Calculated properties

At the DFT (PBE) level, NbKSe3 in R3m shows an energy of formation of -0.9 eV per atom.

According to DFT (PBE), Sn2Ge2SeTe3 in Cm (uniaxial strain ∥ [001]: -3%) has a volume of 29 Å³ per atom.

At the DFT (PBE) level, Sr2HfTiO6 in P4/mmm (at 15 GPa) shows a mean electron mass of 0.61 electron masses.

According to DFT (PBE), TiHfPb2O6 in P4mm has a lattice constant a of 5.684 Å, a density of 8.805 g/cm³, a mean distance to the nearest neighbour of 2.058 Å, a shortest distance from O to its first shell of neighbours of 1.760 Å and a longest distance from O to its first shell of neighbours of 2.086 Å.

According to PBE+D3(BJ), Al2GaBN4 in Cm has a lowest optical phonon at the zone centre (negative if imaginary) of 117.8 cm⁻¹.

At the r²SCAN+rVV10 level, Pb3Ta3C4Ge2 in P3m1 shows an energy of formation of 0.7 eV per atom.

According to DFT (PBEsol), Pt3Co3FeMn in R-3m has a density of states within about 0.2 eV of the Fermi level of 0.976 states/eV per atom, a spin polarisation near the Fermi level of -42.51 % and a largest spin moment on one atom of 3.031 μB.

According to DFT (PBE), sibirskite (CaHBO3) (+1% isotropic strain within the (001) plane) has an energy relative to the unstrained cell of 0.724 meV/atom and a mean in-plane stress, positive in tension of 1.267 GPa.

At the GFN1-xTB (tight binding) level, Bi6TeSe5 in P3m1 (-1% isotropic strain within the (0001) plane) shows a volume of 27 Å³ per atom.

At the DFT (PBE) level, Zn2HgCdS4 in P3m1 (P3m1-ordered, unlike-pair fraction 10%) (remark: doubtful: it includes the strain energy of another functional's geometry) shows an energy relative to the P3m1 order with 20% unlike pairs of -0.046 meV/atom.

According to DFT (PBEsol), NbTaC2 in P-6m2 has a density of states within about 0.2 eV of the Fermi level of 0.418 states/eV per atom and a mean Fermi velocity of 6.385 10⁵ m/s.

According to LDA (VWN), IrLi in P-6m2 has a density of states within about 0.2 eV of the Fermi level of 0.629 states/eV per atom.

According to r2SCAN meta-GGA, Y4LaN5 in R-3m has a hole mass (harmonic mean over directions) of 0.431 m_e, a shear modulus (Hill average) of 111.8 GPa, a Young's modulus (Hill average) of 271.8 GPa, an elastic constant C11 of 304.6 GPa and an elastic constant C12 of 84.10 GPa.

According to DFT (PBEsol), cubic TiSrO3 has a lowest optical phonon at the zone centre (negative if imaginary) of -76.78 cm⁻¹ and a mean electronic relative permittivity of 6.321. When TiSrO3 (Pm-3m) is measured, the electronic permittivity is 6.1 (from refractive index squared).

At the DFT (PBEsol) level, Al4Ni3Co in Pm shows a volume of 12 Å³ per atom.

According to PET-MAD-S 1.6 (machine-learned potential), SiGe in Pmma (uniaxial strain ∥ [001]: +3.6%, transverse dimensions constant) has a lowest optical phonon at the zone centre (negative if imaginary) of 117.3 cm⁻¹.